According to PBEsol, Bi2O2S [Pnnm] (+0.5% uniaxial strain along [001]) has a total energy per atom referenced to zero strain of 0.175 meV per atom and a tension-positive uniaxial stress of 0.643 GPa.

According to HISS, MnNi5 [Cmmm] (+1.12% shear strain between [100] and [010]) (remark: doubtful) has a total energy per atom referenced to zero strain of -27.64 meV per atom and a shear component of the stress tensor of -1.434 GPa.

According to SOGGA11, ordered Ge$_{0.5}$Si$_{0.5}$C [R3m] (+1% uniaxial strain along [0001], other dimensions held) has a total energy per atom referenced to zero strain of 1.531 meV per atom and a tension-positive uniaxial stress of 4.401 GPa.

At the SevenNet-l3i5 (machine-learned potential) level, NaAgF$_{6}$ [R$\bar{3}$] (-1% uniaxial strain along [1-100]) shows a total energy per atom referenced to zero strain of 0.014 meV per atom and a tension-positive uniaxial stress of -0.032 GPa.

At the PET-OMat-S (machine-learned potential) level, Mg$_{2}$Sn$_{2}$Se$_{3}$Te [Cm] (-2% biaxial strain in the (100) plane) shows a total energy per atom referenced to zero strain of 3.976 meV per atom and a mean in-plane stress σ$_{∥}$ (positive = tensile) of -1.204 GPa.

At the r²SCAN level, In$_{4}$GaP$_{2}$Sb$_{3}$ [R3m] (-1% biaxial strain in the (0001) plane) shows a total energy per atom referenced to zero strain of 2.082 meV per atom and a mean in-plane stress σ$_{∥}$ (positive = tensile) of -1.139 GPa.

At the r2SCAN+rVV10 level, AgSnSb [F$\bar{4}$3m] (+1.5% uniaxial strain along [001]) shows a total energy per atom referenced to zero strain of 1.039 meV per atom and a tension-positive uniaxial stress of 0.842 GPa.

At the PBEsol level, Sr$_{2}$CdSb$_{2}$ [Cmc2$_{1}$] (+0.5% uniaxial strain along [001]) shows a total energy per atom referenced to zero strain of 0.057 meV per atom and a tension-positive uniaxial stress of 0.113 GPa.

According to PBEsol, Cd$_{3}$In$_{2}$GaP$_{3}$Se$_{3}$ [Cm] (+1.6% biaxial strain in the (010) plane) has a total energy per atom referenced to zero strain of 4.549 meV per atom and a mean in-plane stress σ$_{∥}$ (positive = tensile) of 1.766 GPa.

According to GFN1-xTB (tight binding), GeSi$_{2}$ [I$\bar{4}$m2] (-2.4% uniaxial strain along [001]) has a total energy per atom referenced to zero strain of 3.214 meV per atom and a tension-positive uniaxial stress of -1.825 GPa.

At the BKS (force field) level, beta-cristobalite SiO$_{2}$ [I$\bar{4}$2d] (-0.8% biaxial strain in the (001) plane) shows a total energy per atom referenced to zero strain of 0.274 meV per atom and a mean in-plane stress σ$_{∥}$ (positive = tensile) of -0.224 GPa.

According to PBEsol, K$_{2}$SnSe$_{3}$ [P$\bar{1}$] (-1.5% biaxial strain in the (001) plane) has a total energy per atom referenced to zero strain of 1.077 meV per atom and a mean in-plane stress σ$_{∥}$ (positive = tensile) of -0.352 GPa.

At the GFN1-xTB (tight binding) level, ordered AlP$_{0.75}$Sb$_{0.25}$ [Amm2] (+2% uniaxial strain along [100], other dimensions held) shows a total energy per atom referenced to zero strain of 3.348 meV per atom and a tension-positive uniaxial stress of 2.367 GPa.

At the Stillinger-Weber (force field) level, Hg$_{3}$ZnS$_{2}$Te$_{2}$ [Pmm2] (-1.2% biaxial strain in the (001) plane) shows a total energy per atom referenced to zero strain of 1.376 meV per atom and a mean in-plane stress σ$_{∥}$ (positive = tensile) of -0.674 GPa.

According to PBEsol, NbAs$_{2}$ [C2/m] (+1.5% biaxial strain in the (001) plane) has a total energy per atom referenced to zero strain of 7.269 meV per atom and a mean in-plane stress σ$_{∥}$ (positive = tensile) of 4.199 GPa.

According to r²SCAN, Pb$_{6}$CdSe$_{7}$ [I4/mmm] (+0.5% biaxial strain in the (110) plane) has a total energy per atom referenced to zero strain of 0.557 meV per atom and a mean in-plane stress σ$_{∥}$ (positive = tensile) of 0.609 GPa.